DFT results

Y2Rh3AuZn2 (P4/mmm) by r2SCAN+rVV10 => calculated energy band gap 0.00 eV